Computed values

Formula & Space group & Method & Surface energy γ [J m⁻²] \\
\hline
WSeS(112̄0) surface & R3m & r²SCAN+rVV10 & 2.05 \\
Al₄SbAs₃(010) surface & Pmn2₁ & r²SCAN+rVV10 & 0.79 \\